Within transition-state theory on optB88-vdW//r2SCAN+rVV10, the reaction [C2H3O2]* + Hf(NMe2)4 → NMe2* + [C2H3O2]Hf(NMe2)3* (Hf(NMe2)4 = tetrakis(dimethylamido)hafnium) at a full inhibitor layer of acetic acid (bound by AcOH + OH* → C2H3O2* + H2O; 4.1 per nm²) on amorphous MoO3 with 4.1 OH/nm² (model of the native oxide on Mo) (in-plane cell area 1.46 nm², pressure of the gas 10 Pa) (remark: not checked against measurements; a lower path may exist; a structure isn't fully relaxed; from a constrained structure, not a true saddle; includes a rearrangement of the surface; one patch of a glass that a learned potential made; the reference layer relaxed to a lower form; with estimated vibrations) is found to have a log10 of the forward rate per site in s⁻¹, ignoring the reverse reaction (250 °C) of 4.1. In replacing Si (InSi) in hafnon (hafnium orthosilicate) was studied in hybrid DFT (HSE06) (remark: this charge state isn't settled), where its distance from the In atom to its nearest neighbour, O (charge +3) equals 1.95 Å, its displacement of the In atom from the lattice site (charge +3) equals 1.68 Å, its distance from the In atom to its nearest neighbour, O (charge +2) equals 1.92 Å, its displacement of the In atom from the lattice site (charge +2) equals 1.41 Å, its distance from the In atom to its nearest neighbour, O (charge -1) equals 1.94 Å and its displacement of the In atom from the lattice site (charge -1) equals 0.00 Å. Within DFT-PBEsol, an interstitial Zn atom (Zn_i) in bixbyite indium(III) oxide (in the q = +2 charge state) is found to have a distance from Zn to In (the 2nd to 4th nearest In) of 2.67 Å and a stretching force constant between Zn and In (the 2nd to 4th nearest In) of 5.1 eV/Å². Within ωB97M-V//ωB97X-D3(BJ), the gas-phase dissociative ionization e⁻ + SiCl(NMe2) → SiCl⁺ + NMe2 + 2 e⁻ (remark: not checked against measurements) is found to have a thermochemical threshold energy at 0 K of 11.20 eV. Within r2SCAN-D4//ωB97X-D3(BJ), the gas-phase dissociative electron attachment e⁻ + InMeF → InMe⁻ + F (remark: not checked against measurements) is found to have a thermochemical threshold energy at 0 K of 3.57 eV. Within optB88-vdW//rev-vdW-DF2, MoBr3 on (110)-oriented tetragonal MoSi2 with a mixed Mo/Si terminating layer (remark: the same calculation in rev-vdW-DF2 missed its lab check on binding energies) is found to have a harmonic free energy of adsorption at 10 Pa (200 °C) of -3.60 eV, a harmonic free energy of adsorption at 10 Pa (300 °C) of -3.31 eV and a harmonic free energy of adsorption at 10 Pa (400 °C) of -3.02 eV. the reaction cyclo[CH(SiH3)CHCHCHCH]* → cyclo[CH(SiH2)CHCHCHCH]* + H* on Ni-terminated δ-Ni2Si(100) (axes b < a < c) was studied in rev-vdW-DF2 (remark: this method missed its lab check; it probably has a faster way to split), where its activation barrier from the adsorbed reactant equals 0.02 eV and its energy of the transition state relative to the gas-phase reactant equals -3.06 eV. a free-standing (110) film of 8 cation layers cut from monoclinic (P21/c) Hf0.5Zr0.5O2 (Hf and Zr in alternate planes, with 3 H2O taken up on each face per 38 Å² cell) was studied in r2SCAN+rVV10 (remark: not checked against measurements; sensitive to the arrangement of H), where its effective coordination number in cation layer 7 (counted from the face with the higher vacuum level) equals 6.8 and its effective coordination number in cation layer 8 (counted from the face with the higher vacuum level) equals 6.6. the gas-phase reaction Si(CH3)2(N(CH3)2)2 + Si(O)(OSiH3)3 → Si(CH2)(CH3)(N(CH3)2)2 + Si(OH)(OSiH3)3 (second reactant: a molecular model of a non-bridging oxygen, which is an Si-O radical; surface modeled: silica) was studied in ωB97M-V//ωB97X-D3(BJ), where its Eckart tunneling factor at the highest transition state (100 °C) equals 1, its Eckart tunneling factor at the highest transition state (200 °C) equals 1, its Eckart tunneling factor at the highest transition state (300 °C) equals 1 and its Eckart tunneling factor at the highest transition state (400 °C) equals 1. CO adsorbed on Ru(10-15) precovered with 8.9 O per nm² (1.35 nm² cell) was studied in r2SCAN+rVV10//rev-vdW-DF2 (remark: the same calculation in rev-vdW-DF2 missed its lab check on clean surfaces; the search may have missed a lower arrangement of the layer), where its adsorption energy (negative if bound) equals -1.65 eV and its change in adsorption energy from the clean surface (positive if weaker) equals 0.75 eV. Within RPBE//r2SCAN+rVV10, the reaction O-H* + SiH2I2 → O-SiHI2* + H2 (first ligand exchange) on amorphous SiO2 with a surface OH density of 4.1 nm⁻² (1.45 nm² supercell) (remark: r2SCAN+rVV10 missed its lab check on barriers; a lower path may exist; one patch of a glass that a learned potential made) is found to have an activation barrier (from the adsorbed state) of 1.40 eV, a transition-state energy (relative to the separated reactants) of 1.60 eV, a reverse barrier (from the adsorbed products) of 2.03 eV and an overall barrier (largest rise from any state to a later one, desorption included) of 1.60 eV. AlN(10-10), with one F on each top Al and one H on each top N, after adsorbing 8.6 HF per nm² (0.93 nm² surface cell) was studied in r2SCAN+rVV10 (remark: a rebuilt layer, which a real surface needn't reach), where its shift of the vacuum level from the unmodified surface (against the potential deep in the slab) equals -1.10 eV. Within RPBE, MeSH adsorbed on bare CoSi2(111), ending in a Si-Co-Si trilayer (undissociated, 0.91 molecules/nm²) is found to have a shortest bond from adsorbate S to surface Co of 2.29 Å. The recoil ejection of AlF from the surface of fluorinated α-Al2O3(0001), with 15.3 bridging F per nm² (kick along the outward normal to the group AlF as a whole with ligands that it shared with its neighbours, which has 3 Al-O, 2 Al-F and 1 F-Al bonds to the surface and whose Al lies 0.84 Å below the highest atom, 1.37 nm² cell at 0 K, one trajectory after a recoil of 7.416 eV) was studied in r2SCAN molecular dynamics (remark: may be off, as the trajectory didn't conserve energy well), where its force pulling the AlF back (at 154.67 fs) equals -3.78 eV/Å. Within DFT (r2SCAN), F trapped at a vacancy of N in HfN in Fm-3m (remark: not checked against measurements) is found to have a log10 of the vacancies per host atom needed to trap half of the F (100 °C) of -30.1, a log10 of the vacancies per host atom needed to trap half of the F (400 °C) of -17.4 and a log10 of the vacancies per host atom needed to trap half of the F (800 °C) of -11.5. Within r2SCAN on r2SCAN+rVV10 geometries, the reaction Si-N + H2O → Si-OH + H-N of one molecule with one Si-N bond in amorphous Si28B24N54C8H10 cell representing SiBCN with 8 at.% H (for the bond with the lowest-energy transition state found) (remark: barely checked against measurements; the glass is a bond-switching model; this glass's gap and easiest reactions may be those of defects; probably about 0.2 eV too low, to judge by coupled cluster on molecules; the molecule may have easier ways to react) is found to have an activation barrier (from the molecule's lowest state beside the bond) of 0.22 eV. Within DFT (r2SCAN), a Zn atom (bonded to 4 O; 3.75 Å from the defect) at an O vacancy (charge +2; the missing O was bonded to 4 Zn; nearest metals Zn at 2.4 Å, Zn at 2.5 Å, Zn at 2.5 Å, Zn at 2.7 Å and Zn at 3.6 Å) in a-Ga-Zn-O (cation ratio Ga:Zn = 1:5) (remark: such values missed their lab check; a learned potential made the glass) is found to have a quadrupole coupling C_Q of ⁶⁷Zn of 29.4 MHz and a field-gradient asymmetry η of 0.84. the MoCl4 + Br⁻ channel of DEA to gaseous MoCl4Br was studied in ωB97M-V//ωB97X-D3(BJ) (remark: not checked against measurements), where its thermochemical threshold energy at 0 K equals -2.23 eV. Within hybrid DFT (HSE06), an O vacancy (charge +1; the missing O was bonded to 3 Ga; nearest metals Ga at 1.8 Å, Ga at 1.9 Å, Ga at 2.9 Å, Zn at 3.7 Å and Ga at 3.7 Å) in amorphous Ga-Zn oxide (Ga:Zn = 5:1) (remark: not checked against measurements; a learned potential made the glass) is found to have an energy relative to the mean of the two neighbouring charge states (positive if this form is never stable) of 0.26 eV. Within DFT-PBEsol, polar orthorhombic (Pca21) ZrO2 with Ga on 6.25% of the cation sites and compensating vacancies on 1.56% of the O sites ((111) layer strained biaxially by -1%, random alloy modelled by a single Zr30Ga2O63 SQS, no domain walls, long axis as 1 and polarization direction as 3, fluorite taken as the nonpolar reference) (remark: not checked against measurements; the polar phase is strongly distorted) is found to have a piezoelectric constant e31 of -0.46 C/m², a piezoelectric constant e32 of -2.01 C/m², a piezoelectric constant e15 of -0.13 C/m² and a piezoelectric constant e24 of 1.28 C/m². Zr replacing Al (ZrAl) in yttrium aluminum garnet (Y3Al5O12) (16a site, 6-fold coordinated by O, average neighbour distance 1.92 Å, with elemental reservoirs) was studied in r2SCAN with HSE06 band edges (remark: not checked against measurements), where its formation energy with Fermi level in mid gap equals -1.11 eV and its most stable charge with Fermi level in mid gap equals 1 e. Within RPBE ΔSCF on r2SCAN+rVV10 geometries, a C atom (in CH3Ga; bonded to 3 H and Ga) of reacted GaMe3 (split into CH3Ga (on Mo) and 2 × CH3 (on Mo)) on pristine Mo(110) (θ = 0.89 nm⁻²) (remark: its lab check passed, but had no case like this; other products may be lower) is found to have a core-level C 1s binding energy (from the Fermi level, calibrated to one measured line) of 283.70 eV. CH2C adsorbed on the Cu (111) facet was studied in rev-vdW-DF2, where its net Bader charge on the adsorbate equals -0.45 e, its work function change on adsorption (one adsorbate per 0.9 nm²) equals -0.36 eV and its highest harmonic wavenumber of the adsorbate equals 3059 cm-1. Within transition-state theory on optB88-vdW//r2SCAN+rVV10, MoCl5 adsorbed on a full inhibitor layer of butanethiol (bound by BuSH + OH* → C4H9S* + H2O; 3.3 per nm²) on amorphous HfO2 with 6.7 OH/nm² (in-plane cell area 1.19 nm², pressure of the gas 10 Pa) (remark: not checked against measurements; one patch of a glass that a learned potential made; with estimated vibrations) is found to have a log10 of the equilibrium fractional coverage by the intact molecule, ignoring reactions (400 °C) of -3.0. Within DFT (r2SCAN), an As–C defect pair (As_Si–C_i) in silicon-I (most stable configuration of each charge state) is found to have a relaxation volume (charge 0) of 8.8 Å³, a slope of the formation energy with tensile biaxial strain in the (001) plane (charge 0, minimum over orientations) of -154 meV/%, a slope of the formation energy with tensile biaxial strain in the (001) plane (charge 0, maximum over orientations) of 106 meV/%, a slope of the formation energy with tensile strain under uniaxial stress along [110] (charge 0, minimum over orientations) of -90 meV/% and a slope of the formation energy with tensile strain under uniaxial stress along [110] (charge 0, maximum over orientations) of 89 meV/%. Within ωB97M-V//ωB97X-D3(BJ), the gas-phase reaction SiHCl3 + H2O2 → SiHCl2OOH + HCl (remark: this method missed its lab check on activation energies) is found to have an activation enthalpy at 298 K (from separated reactants, singlet path) of 79.4 kJ/mol. polar orthorhombic (Pca21) Hf0.5Zr0.5O2 with Gd on 6.25% of the cation sites and compensating vacancies on 1.56% of the O sites (stress-free, one quasi-random Hf15Zr15Gd2O63 cell, uniform polarization reversal with oxygen crossing the cation planes, through Pbcm) was studied in HSE06 on r2SCAN+rVV10 geometries (remark: not checked against measurements), where its switching barrier equals 172.0 meV per formula unit. wurtzite AlN with 8.33% Lu on the cation sublattice ((0001) epitaxial film, biaxial strain of +2%, alloy modelled by one Al44Lu4N48 SQS, spatially uniform P reversal passing through hexagonal BN-like layers) was studied in r2SCAN+rVV10 (remark: this method missed its lab check; real films switch at far lower fields), where its intrinsic coercive field from the path's steepest slope (forward) equals 26.8 MV/cm and its intrinsic coercive field from the path's steepest slope (backward) equals 26.8 MV/cm. Within DFT (r2SCAN), wurtzite AlN alloyed with B at 25% of cation sites, with B filling contiguous (0001) planes in turn (no external stress, supercell composition Al36B12N48, one polar domain) (remark: not checked against measurements) is found to have a piezoelectric constant e33 of 1.33 C/m², a piezoelectric constant e31 of -0.42 C/m², a piezoelectric constant e15 of -0.36 C/m² and a piezoelectric constant e31,f of a clamped film of -0.78 C/m². the gas-phase dissociative ionization e⁻ + SiMe3(iBu) → SiMe3⁺ + iBu + 2 e⁻ was studied in ωB97M-V//ωB97X-D3(BJ) (remark: not checked against measurements), where its thermochemical threshold energy at 0 K equals 9.92 eV. MeOH adsorbed on bare θ-TaN(0001), ending in Ta (coverage 1.12 per nm², reacted: split into CH3O (on Ta) and H (on Ta), 1 O-H bond opened) was studied in RPBE (remark: the same calculation in r2SCAN+rVV10 missed its lab check; the surface is metastable, as it has a lower form; other products may be lower), where its reactive adsorption energy from the gas (negative if exothermic) equals -2.63 eV. polar orthorhombic (Pca21) HfO2 with Ca on 3.12% of the cation sites and compensating vacancies on 1.56% of the O sites ((111) layer strained biaxially by +2%, random alloy modelled by a single Hf31CaO63 SQS, no domain walls, long axis as 1 and polarization direction as 3, fluorite taken as the nonpolar reference) was studied in DFT (r2SCAN) (remark: not checked against measurements), where its elastic constant C44 equals 82 GPa, its elastic constant C55 equals 61 GPa and its elastic constant C66 equals 103 GPa.